DFT results

r2SCAN on HSE06 geometries predicts that Si on Ga's site next to Ti on Ga's site in beta-Ga2O3 in C2/m (charge +1, spin 1/2, on the Ga site with 4 O at a mean 1.84 Å and the Ga site with 6 O at a mean 2.00 Å, about Cs symmetry, nucleus: Ga with 4 O at 1.82 to 1.86 Å, 3.3 Å from the atom with the most spin, mean of 2 alike) (remark: rough, as it's sensitive to the k-mesh; the isotropic part lacks core polarization; in a test radical the isotropic part was over 25% off the all-electron value) has a ⁶⁹Ga isotropic hyperfine coupling of 47.2 MHz and an axial hyperfine coupling constant b of ⁶⁹Ga (with A∥ = a + 2b) of 1.33 MHz.

r2SCAN on HSE06 geometries gives Mo at an interstitial site in wurtzite gallium(III) nitride (charge +2, spin 1, about Cs symmetry, nucleus: Ga with 3 N at 1.81 to 2.07 Å, 1 Mo at 2.31 Å and 1 Ga at 2.73 Å, 2.31 Å from the atom with the most spin) (remark: the isotropic part lacks core polarization; in a test radical the isotropic part was over 25% off the all-electron value) a ⁶⁹Ga isotropic hyperfine coupling of -148 MHz and an axial hyperfine coupling constant b of ⁶⁹Ga (with A∥ = a + 2b) of -2.56 MHz.

r2SCAN on HSE06 geometries gives a P-on-Ga antisite defect in cubic gallium(III) phosphide (charge +1, spin 1/2, about C3v symmetry, nucleus: Ga with 4 P at 2.34 to 2.36 Å, 2.34 Å from the atom with the most spin, mean of 3 alike) (remark: the isotropic part lacks core polarization; in a test radical the isotropic part was over 25% off the all-electron value) a ⁶⁹Ga isotropic hyperfine coupling of -33.4 MHz and an axial hyperfine coupling constant b of ⁶⁹Ga (with A∥ = a + 2b) of 1.44 MHz.

DD-PBE0 on HSE06 geometries gives the As-vacancy pair (As_Ga–Va_Ga) in zinc blende gallium(III) arsenide in F-43m (charge 0, spin 1/2, about C1 symmetry, nucleus: Ga with 4 As at 2.43 to 2.52 Å, 2.43 Å from the atom with the most spin) (remark: probably depends on the cell's size; the isotropic part lacks core polarization) a ⁶⁹Ga isotropic hyperfine coupling of -32.1 MHz and an axial hyperfine coupling constant b of ⁶⁹Ga (with A∥ = a + 2b) of 4.50 MHz.